First-principles data

Within DFT (PBEsol), antipolar Pbca HfO2 co-doped with 6.25% La and 3.12% Ce on the cation sublattice and charge-compensated by 1.56% vacancies on the O sublattice (cell and ions relaxed to zero stress, single Hf29La2CeO63 SQS cell) (remark: not checked against measurements) is found to have an energy relative to the polar Pca21 phase of -8.0 meV per formula unit. Within RPBE on rescaled r²SCAN geometries, a free-standing wire, 0.55 nm across and running along [001], of TiSi (titanium silicide) in Pnma, orthorhombic (8 atoms/cell, cell formula Ti4Si4) is found to have a largest atomic magnetic moment of 0.69 μB, a lowest atomic magnetic moment (negative if opposed to the largest) of -0.04 μB and a net sum of the atomic magnetic moments (per 8-atom cell) of 1.65 μB. A freestanding 3.07 nm (111) film of Al-Sc compound Al3Sc in Pm-3m, cubic (13-atomic-layer slab, ordered H adsorption on the top side at 3.5 × 10¹⁴ atoms/cm², conduction along [10-1] at 300 K, site-projected within atomic spheres) was studied in r2SCAN meta-GGA, where its share of the ballistic conductance carried by surface states (over 75% of their weight within 5 Å of the surface) equals 4 %. Within RPBE//rev-vdW-DF2, CH3CHCH(a) → CH3CCH(a) + H(a) on the Mo(110) facet (remark: not checked against measurements) is found to have a reaction energy (each species adsorbed separately) of -1.14 eV. W(CO)6 adsorbed on bare α-quartz SiO2(0001), closed by siloxane bridges (coverage 0.70 per nm², intact) was studied in HSE06-D3//r²SCAN+rVV10 (remark: not checked against measurements), where its adsorption energy (negative if bound) equals -0.48 eV. An ordered monolayer of the alcohol C12H26O (R-OH → RO* + ½ H2, R = dodecyl) on bare (0001)-oriented ruthenium surface (3.97 × 10¹⁴ molecules/cm², 1 per cell) was studied in optB88-vdW on rev-vdW-DF2 geometries (remark: not checked against measurements; noisy by about 0.05 eV), where its work function of the uncoated surface equals 5.32 eV. The recoil ejection of SiH from the surface of Si(100)-(2×1), with one H on each dimer atom (kick along the outward normal to the group SiH as a whole, which has 3 Si-Si bonds to the surface and whose Si lies 1.39 Å below the highest atom, 1.18 nm² cell at 0 K) was studied in HSE06 on r²SCAN geometries (remark: the same calculation in r2SCAN missed its lab check on differences between elements' cohesive energies), where its frozen-atom removal energy (to take neutral SiH far away with every atom frozen) equals 7.18 eV. Within r²SCAN+rVV10//rev-vdW-DF2, the conversion of adsorbed CH3CHC(O)CHCHCHCH and adsorbed oxygen into adsorbed CH3CHC(O)CHCHCHC and adsorbed OH on Ir(111) (remark: not checked against measurements) is found to have a reaction energy (each species adsorbed separately) of 0.23 eV. Within DFT (PBEsol), the 8-formula-unit SrTiO3 perovskite supercell with 5 Ba substituted for Sr (one quasi-random cell, stress-free, space group Cm, pseudocubic axes a ≤ b ≤ c, single domain at 0 K and fixed strain) (remark: the same calculation in r2SCAN+rVV10 missed its lab check; seems to include a switch that may be irreversible; the cell is polar, so this may be a frozen ferroelectric's response; omits the quantum motion that keeps real SrTiO3 non-polar) is found to have a permittivity between fields of ±1 MV/cm (along a) of 271, a polarization induced by 1 MV/cm (along a, in the stiffer sense) of 6.09 μC/cm², an energy density stored at 1 MV/cm (along a, in the stiffer sense) of 2.76 J/cm³, a polarization induced by 1 MV/cm (along a, in the softer sense) of 41.66 μC/cm² and an energy density stored at 1 MV/cm (along a, in the softer sense) of 4.53 J/cm³. CsCl-type CaPd in Pm-3m was studied in r²SCAN + Boltzmann transport with electron-phonon scattering (remark: this method missed its lab check on Hall coefficients for a constant mean free path), where its ordinary weak-field Hall coefficient at 295 K (negative if electron-like) equals -2.89 ×10⁻¹⁰ m³/C and its phonon-limited Hall mobility at 295 K equals 41 cm²/(V s). Within r²SCAN+rVV10, the reaction SiMe3Cl → C3H8ClSi* + H* (by C-H scission; SiMe3Cl = chlorotrimethylsilane) on bare W(110) (1.13 nm² cell) is found to have a Bader charge of the reacting W atom at the transition state of 0.25 e, a Bader charge of the reacting C atom at the transition state of -1.05 e and a Bader charge of the reacting H atom at the transition state of -0.14 e. Within scalar-relativistic Hartree-Fock, the Mg + Cl system (two neutral atoms in free space) (lowest electronic state found, relative to the separated-atom limit) (remark: not checked against measurements) is found to have an interaction energy (1.5 Å apart) of 6.168 eV, an interaction energy (1.6 Å apart) of 2.700 eV, an interaction energy (1.8 Å apart) of -1.097 eV and an interaction energy (2 Å apart) of -2.545 eV.